Calculated properties

| Crystal | System | Theory | Remark | Height of the crossing point above the initial-state minimum in the configuration coordinate diagram, electron capture at q = +4 [eV] | E_b (Marcus), electron capture, q = +4 [eV] |
|---|---|---|---|---|---|
| monoclinic HfO2 | C substituting for O, 3-fold Hf-coordinated O site, mean distance 2.08 Å, total magnetic moment 0 μB for q = +4 and 1 μB for q = +3, metastable configuration for q = +3 | r2SCAN | it has rearranged away from the named sites; such barriers missed their lab check, and real ones can be far lower | 0.88 | 0.32 |